Q: What does HSE06 on r²SCAN+rVV10 geometries give for layered hexagonal GaN alloyed with Sc (16.7% of the cation sublattice), flat layers imposed (clamped to the wurtzite phase's (0001) plane at -3% biaxial strain, one quasi-random Ga40Sc8N48 cell) (remark: not checked against measurements)?
A: The energy relative to the wurtzite film is 587.1 meV per formula unit.

Q: What does LDA give for layered hexagonal AlN alloyed with Sc (16.7% of the cation sublattice), flat layers imposed (clamped to the wurtzite phase's (0001) plane at +3% biaxial strain, one quasi-random Al40Sc8N48 cell) (remark: not checked against measurements)?
A: The energy relative to the wurtzite film is 95.0 meV per formula unit.

Q: What does r2SCAN give for layered hexagonal (held flat) GaN with B on 4.17% of the cation sites (clamped to the wurtzite phase's (0001) plane at +3% biaxial strain, one quasi-random Ga46B2N48 cell) (remark: not checked against measurements)?
A: The energy relative to the wurtzite film is 418.6 meV per formula unit.

Task: estimate the PBEsol result for layered hexagonal (held flat) AlN with La on 8.33% of the cation sites (clamped to the wurtzite phase's (0001) plane at +1% biaxial strain, one quasi-random Al44La4N48 cell) (remark: not checked against measurements).
Answer: energy relative to the wurtzite film 344.2 meV per formula unit

Q: What does LDA give for layered hexagonal Al0.67Sc0.33N alloyed with B (16.7% of the cation sublattice), flat layers imposed (clamped to the wurtzite phase's (0001) plane at +3% biaxial strain, one quasi-random Al24Sc16B8N48 cell) (remark: not checked against measurements)?
A: The energy relative to the wurtzite film is 156.7 meV per formula unit.

Q: What does LDA give for layered hexagonal AlN alloyed with Y (16.7% of the cation sublattice), flat layers imposed (clamped to the wurtzite phase's (0001) plane at +1% biaxial strain, one quasi-random Al40Y8N48 cell) (remark: not checked against measurements)?
A: The energy relative to the wurtzite film is 299.0 meV per formula unit.

Q: What does HSE06 on r²SCAN+rVV10 geometries give for layered hexagonal Al0.75Sc0.25N alloyed with La (8.33% of the cation sublattice), flat layers imposed (clamped to the wurtzite phase's (0001) plane at -2% biaxial strain, one quasi-random Al32Sc12La4N48 cell) (remark: not checked against measurements)?
A: The energy relative to the wurtzite film is 467.2 meV per formula unit.

Task: estimate the r2SCAN result for layered hexagonal Al0.67Sc0.33N alloyed with Ga (16.7% of the cation sublattice), flat layers imposed (clamped to the wurtzite phase's (0001) plane at -2% biaxial strain, one quasi-random Al24Sc16Ga8N48 cell) (remark: not checked against measurements).
Answer: energy relative to the wurtzite film 418.1 meV per formula unit

Task: estimate the r2SCAN result for layered hexagonal (held flat) AlN with In on 16.7% of the cation sites (clamped to the wurtzite phase's (0001) plane at -3% biaxial strain, one quasi-random Al40In8N48 cell) (remark: not checked against measurements).
Answer: energy relative to the wurtzite film 706.0 meV per formula unit

Q: What does r²SCAN+rVV10 give for layered hexagonal GaN alloyed with Sc (41.7% of the cation sublattice), flat layers imposed (clamped to the wurtzite phase's (0001) plane at 0% biaxial strain, one quasi-random Ga28Sc20N48 cell) (remark: not checked against measurements)?
A: The energy relative to the wurtzite film is 257.7 meV per formula unit.

Task: estimate the r²SCAN+rVV10 result for layered hexagonal AlN alloyed with Sc (25% of the cation sublattice), flat layers imposed (clamped to the wurtzite phase's (0001) plane at +1% biaxial strain, one quasi-random Al36Sc12N48 cell) (remark: not checked against measurements).
Answer: energy relative to the wurtzite film 215.5 meV per formula unit

Task: estimate the r²SCAN+rVV10 result for layered hexagonal AlN alloyed with Lu (16.7% of the cation sublattice), flat layers imposed (clamped to the wurtzite phase's (0001) plane at -2% biaxial strain, one quasi-random Al40Lu8N48 cell) (remark: not checked against measurements).
Answer: energy relative to the wurtzite film 536.3 meV per formula unit